Ir(111) surface with a 1/4 ML (2×2) oxygen overlayer in fcc hollow sites, surface Ir atom (bonded to 9 Ir, and to O of the adsorbate; 1.2 Å below the adsorbate-free surface's top heavy atom; Ir-Ir 2.66 to 2.77 Å, Ir-adsorbate O 1.98 Å) beside reacted acetic acid (split into C2H3O (on Ir and O) and OH (on Ir)), at a coverage of 0.98/nm² by r²SCAN on r²SCAN+rVV10 geometries (remark: other products may be lower) -> Bader charge on Ir in the ground state 0.30 e, Bader charge on Ir in the core-hole state, including the charge of the hole 0.11 e
Σ83 (992)[1-10] symmetric tilt grain boundary in bcc W by GGA-PBEsol (remark: not checked against measurements) -> W_sep 5.25 J/m²
α-cristobalite SiO2(101) slab terminated by 4.9 single Si–OH groups per nm² of surface, etch step (*O)GeF3 + H2O(g) → *OH + GeF3(OH)(g) (H2O breaking the last Ge-O back bond; once the site has reacted with 2 HF; Ge in place of the reacting Si atom; the site also has a dative bond to *OH), lateral cell size: 1.63 nm² by rev-vdW-DF2//r²SCAN+rVV10 (remark: not checked against measurements) -> energy change on adsorption of the intact reactant (negative if bound) -0.82 eV, E_rxn (non-interacting products minus non-interacting reactants) 0.12 eV, E(separated products) − E(separated reactants) at the best site found 0.01 eV, reaction energy ΔEr (free reactants to adsorbed products, desorption excluded) -0.66 eV, desorption energy of the gas-phase product 0.78 eV
HfZrO4 (space group Pc), interstitial N, polar orthorhombic phase, Hf and Zr in alternate (001) planes, charge +3, C1 symmetry, local vibrational mode: the 2nd highest of 2 by RPBE at r²SCAN's lattice (remark: its lab check passed, but had no case like this; may lie within the host's longitudinal optical band) -> harmonic vibrational wavenumber 766 1/cm
reaction H2* → 2 H* on Mo(110) precovered with 1.1 PhEt per nm², 1.75 nm² cell, PhEt: ethylbenzene by harmonic transition-state theory on optB88-vdW//rev-vdW-DF2 (remark: the same calculation in rev-vdW-DF2 missed its lab check on clean surfaces' barriers) -> log10(k_rev/s⁻¹) at 300 °C, per site at unit coverages 4.8, log10 of the reactive uptake coefficient at 300 °C, excluding site blocking by the layer 0.0
wurtzite ZnO (space group P63mc), interstitial O, charge +1, spin 1/2, about C1 symmetry, nucleus: O with 4 Zn at 1.92 to 1.99 Å, 2.82 Å from the atom with the most spin, mean of 2 alike by HSE -> Fermi contact hyperfine coupling a_iso of ¹⁷O -6.34 MHz, anisotropic part b of the ¹⁷O hyperfine interaction (A∥ = a_iso + 2b) -4.20 MHz, nuclear quadrupole coupling constant of ¹⁷O -0.89 MHz, EFG asymmetry parameter η 0.35, integrated spin magnetization in the atom's Voronoi volume 0.023 electrons, integrated s spin density inside the atomic PAW sphere 0.001 electrons
otherwise H-covered Ge(001)-2×1 under +1.5% in-plane strain, reaction Cl* + H* → HCl(g) (recombinative desorption) with one atom from each of two neighbouring top atoms that aren't dimerised (GeH-Cl and GeH-H), 2.64 nm² simulation cell by transition-state theory on HSE06-D3(BJ)//r²SCAN+rVV10 with a ωB97M-V cluster correction (remark: r2SCAN+rVV10 missed its lab check on barriers; a lower path may exist) -> common logarithm of the reaction rate constant over the barrier (s⁻¹) at T = 300 °C -6.1, common logarithm of the reaction rate constant over the barrier (s⁻¹) at T = 400 °C -3.2, common logarithm of the reaction rate constant over the barrier (s⁻¹) at T = 500 °C -1.1
cubic Sc2O3 (space group Ia-3), Al on Sc's site, on the 8a site with 6 O neighbours at a mean 2.12 Å by r²SCAN with HSE06 band edges + a polaron self-interaction correction (remark: such peaks were too low in GaN) -> emission peak energy for radiative electron capture in charge state +1 3.89 eV
intermediate in the aqueous cleavage of the Si-O bond of Si(CH3)2(OH)-OSi(OH)3 (a cluster model of a low-k organosilicate) by HF, 3 further explicit waters, etchant at 1 mol/L, associative path; at this point: adduct by B3LYP-D4/C-PCM -> length of the Si–O bond to the leaving group 1.805 Å, Si–F distance to the incoming group 1.801 Å, angle of the new bond relative to the bond to the leaving group 170 degrees
gaseous LaI3, name: lanthanum triiodide by ωB97X-D3(BJ) -> harmonic frequency ω_1 (of 6 modes, lowest first) 10 1/cm, harmonic frequency ω_2 (of 6 modes, lowest first) 33 1/cm, harmonic frequency ω_3 (of 6 modes, lowest first) 34 1/cm, harmonic frequency ω_4 (of 6 modes, lowest first) 153 1/cm, harmonic frequency ω_5 (of 6 modes, lowest first) 225 1/cm, harmonic frequency ω_6 (of 6 modes, lowest first) 225 1/cm
cubic SrTiO3 (space group No. 221), B_O, each chemical potential set to the energy per atom of the pure element by r²SCAN with HSE06 band edges (remark: an unsure finite-size correction; not checked against measurements) -> formation energy for EF in the middle of the band gap -0.93 eV, thermodynamically stable charge state at EF = E_VBM + Eg/2 5 e
AlN(10-10), with one NH2 on each top Al and one H on each top N, after replacing 1.1 NH2 per nm² by Cl, in-plane supercell area: 0.93 nm2 by r²SCAN+rVV10 -> no. of broken back bonds (whole cell) 0.0
amorphous InGaZnO4 with a low mass density of 5.24 g cm⁻³, O atom (bonded to 2 In and 1 Ga at 1.79 to 2.12 Å), sample 3, generated by quenching, no defect introduced by r²SCAN (remark: such values missed their lab check; a learned potential made the glass) -> ¹⁷O quadrupolar coupling constant C_Q 5.09 MHz, EFG asymmetry parameter η 0.32
a shorted capacitor of polar (Pca21) Hf0.5Zr0.5O2 (001) between Mo(110) electrodes, 8 cation planes thick, ordered alloy, bcc Mo strained to fit the film, abrupt single-domain model, polarization counted from cubic fluorite, polarized from bottom to top, with one O vacancy between cation planes 4 and 5 from the bottom, on a site that is threefold in the bulk, one per 79 Å², neutral cell, planes counted from the interface that the polarization points away from by r²SCAN+rVV10 (remark: not checked against measurements) -> cation ⟨q_Bader⟩ in cation layer 7 2.66 e, cation ⟨q_Bader⟩ in cation layer 8 2.26 e
GaF3 bulk (space group R-3c), etch reaction GaF3(s) + 3 Hhfac(g) → Ga(hfac)3(g) + 3 HF(g) by RPBE//r²SCAN+rVV10 (remark: only r2SCAN+rVV10 has a lab check's verdict) -> energy of the overall reaction per atom removed 0.77 eV
the reaction Ti(CH3)(NH2)Cl3* → Ti(CH3)Cl3* + NH2* on N/Ti-terminated TiN(100) by r²SCAN+rVV10//rev-vdW-DF2 (remark: this method puts whole depositions too far uphill) -> ΔE_rxn (species adsorbed separately) 0.21 eV
electron-impact ion-pair formation of Au⁺ and Cl⁻ from gas-phase AuCl by PBE0-D3(BJ)//ωB97X-D3(BJ) (remark: not checked against measurements) -> thermodynamic energy threshold E_thr at 0 K 8.67 eV
perovskite SrTiO3 with 4 Ca for Sr in 8 formula units, one quasi-random cell, (001) film at +3% biaxial strain, space group Pm, pseudocubic axes a ≤ b, single domain at 0 K and fixed strain by GGA-PBEsol (remark: the same calculation in r2SCAN+rVV10 missed its lab check; the perovskite cell's tilts and polarity may come from its cation order; for one orientation of the dopants; the cell is polar, so this may be a frozen ferroelectric's response; omits the quantum motion that keeps real SrTiO3 non-polar) -> minimum eigenvalue of the total (electronic + ionic) dielectric tensor 24.8, middle eigenvalue of ε_static 47.1, largest principal static dielectric constant 52.0
C (space group No. 227), N_C–Va_C pair, charge -2, spin 1/2, about Cs symmetry, nucleus: C with 4 C at 1.49 to 1.55 Å, 1.49 Å from the atom with the most spin, mean of 2 alike by r²SCAN on HSE06 geometries -> integrated spin magnetization in the atom's Voronoi volume -0.007 electrons
Ge-H bond scission by HF in Ge(GeH3)2F-H (a Ge model cluster) in water, extra explicit waters: 3, etchant: 1 M, mechanism: associative by ωB97M-V/C-PCM//B3LYP-D4 (remark: this method missed its lab check) -> free energy of the pre-reaction complex with respect to the isolated reactants at 25 °C 35.9 kJ/mol, ΔGIM relative to the sum of the isolated reactants (adduct intermediate, T = 25 °C) 54.1 kJ/mol, ΔG‡ of TS2 (Ge–H scission with H transfer, 25 °C) measured from the separated reactants 130.5 kJ/mol, relative free energy of the product complex (PC) at 25 °C, with the sum of the isolated reactants set to zero -2.6 kJ/mol
short-circuited SrRuO3/PbTiO3/SrRuO3 (001) capacitor with a tetragonal P4mm film and RuO2-terminated electrodes, ferroelectric thickness 17 cation layers, PbO terminal planes, -1% strain along both in-plane axes, cubic perovskite SrRuO3 contacts strained to match the film, ideally abrupt interfaces, one domain by LDA on r²SCAN+rVV10 geometries (remark: the same calculation in r2SCAN+rVV10 missed its lab check; sensitive to spin; carriers spilled into the film in r2SCAN+rVV10, so barriers and fields reflect a pinned band edge, not the interface; includes any change in the interface's bonding) -> change in electron barrier height on polarisation reversal (pointing away from the electrode minus towards it) 1.29 eV
gas-phase reaction Fe(mmp)3 → Fe(mmp)2 + mmp, mmp: 1-methoxy-2-methyl-2-propoxo by PBE0-D3(BJ) -> shortest Fe–O bond distance to the departing ligand in the reactant 1.832 Å, d_max(Fe-O) to the leaving ligand in the reactant 2.756 Å, overall Wiberg-Mayer bond order between the leaving ligand and the rest of the complex 0.65, relaxed force constant of the cleaved bond, before cleavage 207 N/m, q_Bader(leaving ligand) in the reactant -0.64 e, electronic dissociation energy to unrelaxed fragments 354 kJ/mol
NH2/NH-terminated amorphous Si3N4 (4.3 NH2/nm², 4.3 NH/nm²), WF6 adsorbed on a full inhibitor layer of acetylacetone (enol) (bound by Hacac + NH2* → C5H7O2* + NH3; 3.4 per nm²), 1.16 nm² periodic slab model by HSE06-D3(BJ)//r²SCAN+rVV10 (remark: not checked against measurements; one patch of a glass that a learned potential made; the slab has a lower form) -> adsorption energy for molecular (undissociated) adsorption, negative if favourable -0.34 eV
m-phase ZrO2 (P21/c) with a silicon content of 3.12% of all cations, fully relaxed, single Zr31SiO64 SQS by GGA-PBEsol (remark: not checked against measurements) -> min(apc, bpc, cpc) 5.119 Å, median of the three pseudocubic lattice parameters 5.178 Å, maximum pseudocubic lattice parameter 5.318 Å